DFT results

Crystal, Space group, System, Functional, Remark, Result
single F adatom supported on a MoS2 monolayer sheet, -, -, r2SCAN+rVV10, -, "distance to the closest S atom at the energetically most favorable site 1.82 Å; adsorption height at the most stable site, measured from the clean surface's topmost atom 1.67 Å; net Bader charge at the lowest-energy adsorption site -0.53 e; magnitude of the adatom's Hirshfeld magnetic moment (spin only) at the lowest-energy site 0.27 μ_B"
Cu, Fm-3m, "ledge along [011] on the (100)-oriented surface, vicinal model: unreconstructed (11 -1 1), single-height steps, terrace width = 13.9 Å", LDA on rescaled PBEsol geometries, such dipoles came out smaller than the few measured ones, step dipole moment per repeat unit (positive when it reduces the work function) 0.033 D
Σ5 (310)[001] symmetric tilt coincidence-site-lattice boundary in CsCl-type RhAl with Cu occupying the Al site, -, "segregation site: most compressed Al, boundary area per solute atom = 0.84 nm²", r²SCAN, not checked against measurements, energy of the segregated solute minus that of the solute on a substitutional site in bulk RhAl 0.65 eV
pair of neutral S and Hg atoms in vacuum, -, "lowest state found, referenced to the free atoms", scalar-relativistic LDA, not checked against measurements, pair interaction energy at an interatomic distance of 0.3 Å 7504.4 eV; pair interaction energy at an interatomic distance of 0.35 Å 5053.4 eV; pair interaction energy at an interatomic distance of 0.4 Å 3513.4 eV; pair interaction energy at an interatomic distance of 0.45 Å 2493.7 eV; pair interaction energy at an interatomic distance of 0.5 Å 1809.2 eV; pair interaction energy at an interatomic distance of 0.6 Å 1016.9 eV
Ga dangling bond back-bonded to three N atoms near the Al2O3/Al0.25Ga0.75N(0001) interface, -, "0.9 Å into the Al0.25Ga0.75N from interface 1, the Ga face, (0001), of Al0.25Ga0.75N against Al2O3, total charge 0, reaction: Ga• + HCl → Ga-Cl + H", r²SCAN, "one path at one site in one model; the released atom ends up bonded, not free; not checked against measurements", "ΔE_IS vs. DB⁰ + HCl(g) 2.07 eV; TS energy referenced to the separated reactants, neutral dangling bond and gas-phase HCl 2.12 eV; energy change from the isolated neutral dangling bond and gaseous HCl to the final state 1.50 eV; ΔE(∞), reactants and products each at infinite separation 1.51 eV"
low-density non-crystalline InGaZnO4 (mass density 5.24 g/cm³), -, "Ga atom (bonded to 4 O at 1.82 to 1.86 Å), defect-free, melt-quenched sample 2", LAK on r2SCAN geometries, such values missed their lab check; a learned potential made the glass, quadrupole interaction constant C_Q of the ⁷¹Ga nucleus 8.6 MHz
β-Si3N4(0001) with 6.0 NH2 and 6.0 NH per nm², -, "band of the N-H stretch of hydrogen-bonded NH2 bonded to two Si (the lower in wavenumber of 2 such; one mode per cell) at the reacting site after the step N-H* + MoCl5 → N-MoCl4* + HCl, 1.5 nm² cell", rev-vdW-DF2, such values missed their lab check in r2SCAN+rVV10; the product may have lower forms, ω_harm 2761 1/cm
hydrogenated amorphous silicon carbide (SiC:H) with 42% H (modelled as Si40C44H60), -, "one CO molecule, at one cell's lowest site, centred 2.28 Å from the nearest atom of the undisturbed glass, closest contact C to H 2.24 Å", rev-vdW-DF2 on r2SCAN+rVV10 geometries, "not checked against measurements; the glass is a bond-switching model; for the intact gas, which may also react with the glass", "insertion energy (from the gas phase, negative when bound) 0.03 eV"
CH3CHOH adsorbate on ruthenium (0001) with ethylbenzene preadsorbed at an areal density of 1.3 nm⁻², -, "1.59 nm² cell, PhEt: ethylbenzene", rev-vdW-DF2, -, "shortest C-Ru distance (adsorbate C, surface Ru) 2.14 Å; shortest O-Ru distance (adsorbate O, surface Ru) 2.25 Å; maximum C–H bond distance in the adsorbate 1.11 Å; internal C-C bond length of the adsorbate 1.52 Å; C–O bond length in the adsorbate 1.49 Å; O–H bond length in the adsorbate 0.99 Å"
unsupported (100) nanosheet comprising 6 cationic layers of antipolar Pbca-ZrO2, -, "-1.5% biaxially strained bare slab, indexed to a 10.1 × 5.3 × 5.1 Å cell", HSE06 on r2SCAN+rVV10 geometries, not checked against measurements; the k-mesh can miss a band edge, ionization energy averaged over both surfaces 8.09 eV; electron affinity χ (two-surface average) 2.83 eV; theoretical E_g (counting any surface states) 5.27 eV
Ge-Ge bond oxidation by aqueous H2O2 in wet etching of germanium (modeled as a Ge(GeH3)2(OH)-GeH3 cluster), -, "one-step oxidation pathway at c_etchant = 1 M, model with 3 additional explicit H₂O", LC-ωPBE-D3(BJ)/SMD//B3LYP-D4, "this method missed its lab check; the change with temperature is unreliable; B3LYP-D4 and ωB97M-V disagree, so the saddle may be misplaced; ωB97M-V's barriers for Ge and SiGe are far above those from measured etch rates", base-10 logarithm of the per-bond Eyring rate in s⁻¹ at 80 °C and an etchant concentration of 1 mol L⁻¹ -16.7
the reaction NH3* + O* → NH2* + OH* on Si-terminated hexagonal MoSi2(10-11), -, -, RPBE//rev-vdW-DF2, not checked against measurements, "reaction energy E_rxn, non-interacting separate adsorbates -0.22 eV"
pair of neutral C and Pb atoms in vacuum, -, "lowest state found, referenced to the free atoms", scalar-relativistic r2SCAN, not checked against measurements, pair interaction energy at an interatomic distance of 0.2 Å 7786.8 eV; pair interaction energy at an interatomic distance of 0.25 Å 4850.2 eV; pair interaction energy at an interatomic distance of 0.3 Å 3180.6 eV; pair interaction energy at an interatomic distance of 0.35 Å 2153.9 eV; pair interaction energy at an interatomic distance of 0.4 Å 1511.7 eV; pair interaction energy at an interatomic distance of 0.45 Å 1094.4 eV
amorphous 3:1:2 indium-gallium-zinc oxide, -, "O atom (bonded to 2 In, 1 Ga and 1 Zn; 3.36 Å from the defect) at interstitial H (charge +1; as a hydroxyl; nearest metals Zn at 2.3 Å, Zn at 2.3 Å, Zn at 2.5 Å, In at 2.6 Å and In at 2.7 Å)", r²SCAN, "not checked against measurements; a learned potential made the glass; without the cell's charged background, about 0.2 eV higher per unit of positive charge; with the core hole its sign may differ", "initial-state oxygen 1s core-electron binding energy minus its mean value in the film without defects -0.20 eV; O 1s BE shift (initial state only, same atom, defective minus pristine) 0.07 eV"
bare C54-TiSi2(001), -, "reaction HfCl4 → HfCl3* + Cl*, 1.57 nm² cell, gas at 10 Pa", transition-state theory on optB88-vdW//r2SCAN+rVV10, r2SCAN+rVV10 missed its lab check on sticking probabilities; an unconfirmed saddle; other bonds change too; the saddle may be that of another motion; the slab has a lower form; with estimated vibrations, "Arrhenius activation energy referenced to the adsorbed state at 250 °C 0.13 eV; common logarithm of the forward reaction rate coefficient (per second, from the adsorbed state) at 250 °C 12.3; log10 of forward reaction events per site per second at 250 °C, disregarding the reverse reaction 4.1"
surface reaction TiNBr3(ads) → TiBr3(ads) + N(ads) on TiN(100) with mixed N/Ti termination, -, -, harmonic transition-state theory on rev-vdW-DF2, this method missed its lab check on barriers; the saddle has no imaginary mode on a rigid slab, "log10(k_1/s⁻¹), forward step, T = 200 °C -13.3; log10(k_1/s⁻¹), forward step, T = 300 °C -8.8; log10(k_1/s⁻¹), forward step, T = 400 °C -5.5; log10 of the reverse rate constant in s⁻¹ at 300 °C, per site at unit coverages 11.9"
Ag, Fm-3m, Pb_Ag at the unstable stacking fault along the 1/6[11-2] slip path on (111), PBEsol on r2SCAN geometries, not checked against measurements, segregation energy at the site closest to the fault plane (negative = bound) -0.098 eV
gas-phase ion-pair formation e⁻ + Ti(OEt)3 → Ti(OEt)2⁺ + OEt⁻ + e⁻, -, -, ωB97M-V//ωB97X-D3(BJ), not checked against measurements, thermodynamic threshold (T = 0 K) 9.22 eV
OH-terminated amorphous SiO2 (4.1 OH nm⁻²), -, "C atom (in a molecule with no bond to the surface; bonded to H and 2 C; one of 2 alike) of intact adsorbed pyrrole, surface coverage 0.69 nm⁻²", PBEsol ΔSCF on r2SCAN+rVV10 geometries, "not checked against measurements; one small patch, and a learned potential made the glass; the surface is metastable, as it has a lower form", core-level C 1s binding-energy shift (relative to C bonded to H and 2 C in gaseous pyrrole) 0.11 eV
"single Al adatom at an Ge-substituted A-type step of Al(111), with every second edge atom replaced by Ge", -, -, transition-state theory on r2SCAN+rVV10, "this method missed its lab check on barriers; the adatom is metastable, as it's lower once it enters or rearranges the surface; the added element's arrangement is assumed; only a scale, as the barrier is under 3 kT", terrace hopping rate per path at 25 °C 5.5e+11 s⁻¹; terrace hopping rate per path at 100 °C 7.7e+11 s⁻¹; terrace hopping rate per path at 250 °C 1.1e+12 s⁻¹; terrace hopping rate per path at 400 °C 1.4e+12 s⁻¹
the reaction AlH(hfac)* → Al(hfac)* + H* on Ir(111), -, hfac: hexafluoroacetylacetonate, rev-vdW-DF2, "this method missed its lab check; a bond is so stretched that an adsorbate may be little more than its pieces; the barrier may be far too high, as the path may not begin at the reactant's lowest pose", "forward barrier E_a,fwd, referenced to the adsorbed reactant 0.45 eV"
I-atom loss on electron ionization of gaseous FeI(CO) (products: Fe(CO)⁺ + I + 2 e⁻), -, -, r2SCAN-D4//ωB97X-D3(BJ), not checked against measurements, thermodynamic threshold (T = 0 K) 10.70 eV
O substituting for one Ru atom at a depth of 4.2 Å in Ru/Si-terminated RuSi(110) (CsCl structure), -, off-site relaxation of O, r2SCAN+rVV10 on rescaled rev-vdW-DF2 geometries, the same calculation in rev-vdW-DF2 missed its lab check on pure metals, "substitution energy of O for Ru (O referenced to gas-phase H2O minus H2, Ru to solid Ru) 3.96 eV"
layered hexagonal (held flat) GaN with Ca on 8.33% of the cation sites and Hf on 8.33% of the cation sites, -, "stress-free, one quasi-random Ga40Ca4Hf4N48 cell", PBEsol, not checked against measurements, "energy difference from the wurtzite phase, E − E_wurtzite 318.0 meV per formula unit"
W5Si3, I4/mcm, O in an interstitial position, RPBE + defect scattering theory, not checked against measurements; spin-orbit coupling would change it, orientationally averaged specific residual resistivity (dilute limit) 25.9 μΩ cm per at.%
"carbon substituting for oxygen near the interface of amorphous SiO2 on amorphous InGaZnO4, model 2", -, at a depth of 4.0 Å in amorphous InGaZnO4 from interface 1, TASK, one site in one model; a metastable level in HSE06; the glass itself may hold the carrier; the same calculation in HSE06 missed its lab check, defect level (-1/-2) above E_V of a-InGaZnO4 1.75 eV
gaseous HBr, -, 10 Pa in 100 Pa of N2, unimolecular rate theory on r2SCAN-D4//PBE0-D3(BJ), the same calculation in ωB97M-V missed its lab check on main-group rates, log10 of an upper bound on the total one-step unimolecular decomposition rate in s⁻¹ at 100 °C -43.0; log10 of an upper bound on the total one-step unimolecular decomposition rate in s⁻¹ at 200 °C -32.5; log10 of an upper bound on the total one-step unimolecular decomposition rate in s⁻¹ at 300 °C -25.7; log10 of an upper bound on the total one-step unimolecular decomposition rate in s⁻¹ at 400 °C -20.9
the gas-phase ion-pair formation e⁻ + Si(OMe)2(OtBu) → Si(OMe)(OtBu)⁺ + OCH3⁻ + e⁻, -, -, PBE0-D3(BJ)//ωB97X-D3(BJ), not checked against measurements, thermodynamic threshold (T = 0 K) 9.48 eV
gaseous Ca(OAc)2, -, -, PBE0-D3(BJ), -, dipole moment μ 0.09 D; HOMO level -8.15 eV; theoretical HOMO-LUMO energy gap 7.44 eV; ZPE 267.6 kJ mol⁻¹; standard molar entropy S°_m(298 K) 445 J/(mol K); ω of the strongest IR band (harmonic) 1583 1/cm
dissociative attachment process e + RuO2 → O + RuO⁻ in the gas phase, -, -, PBE0-D3(BJ)//ωB97X-D3(BJ), not checked against measurements, thermodynamic threshold (T = 0 K) 3.78 eV
reaction MoO2(acac)2* + O* → MoO2(acac)* + CH3C(O)2CHC(CH3)O* on Mo(321), -, acac: acetylacetonate, rev-vdW-DF2, "this method missed its lab check; the barrier may be far too high, as the path may not begin at the reactant's lowest pose; only an estimate, as no saddle converged", reaction barrier referenced to the separately adsorbed reactants 2.16 eV
reaction dmap* → CH3N(CH3)CH2C(CH3)O* + H* on Ni/Si-terminated NiSi(111) precovered with 10.4 O per nm², -, "1.16 nm² cell, dmap: 1-dimethylamino-2-propoxide", harmonic transition-state theory on r2SCAN+rVV10//rev-vdW-DF2, "the same calculation in rev-vdW-DF2 missed its lab check on clean surfaces' barriers; the surface itself rearranges; the layer rearranges into a lower form than its reference; the layer has a lower arrangement that the search missed; the search may have missed a lower arrangement of the layer; may include a further rebuilding of the surface; may be too fast, as any rise to the separated fragments isn't counted", "log10 of the reverse rate constant in s⁻¹ at 300 °C, per site at unit coverages -2.3"